Simulation summary

Formula & Space group & Case & Theory & Result \\
\hline
Al$_2$Ga$_3$Sb$_5$ & Cm, monoclinic & zinc-on-gallium substitution (site 2 of 3), 1 in every 9 substituted & DFT-LDA & calculated gap between filled and empty levels 0.000 eV \\
rhombohedral graphite (C) & - & - & GFN1-xTB (tight binding) & calculated gap between filled and empty levels 0.033 eV \\
YSc2In2N5 & Imm2 & C substituting for N (site 1 of 5), 1 in 15 & HSE06 hybrid DFT & calculated gap between filled and empty levels 0.691 eV; net spin moment of the cell 1 μB; largest spin moment on one atom 0.504 μB \\
Mo$_2$W$_2$S$_7$Te & P3m1, trigonal & arsenic-on-sulfur substitution (site 5 of 7), 1 in every 21 substituted & r2SCAN+D3(BJ) & calculated gap between filled and empty levels 0.000 eV \\
ZrHf$_3$Se$_8$ & P-3m1, trigonal & - & PBE+D3(BJ) & calculated gap between filled and empty levels 0.166 eV \\
Sn$_2$Ge$_3$Si$_3$ & P1, triclinic & bismuth-on-tin substitution (next to 3 Si and 1 Sn), 1 in every 8 substituted & DFT (PBE) & calculated gap between filled and empty levels 0.000 eV \\
MgZn5S4Te2 & P3m1 & - & DFT (PBEsol) & calculated gap between filled and empty levels 0.136 eV \\
InGaS2 & P-6m2 & neutral Ga-on-In antisite, 32-atom cell & HSE06@PBE & calculated gap between filled and empty levels 1.770 eV \\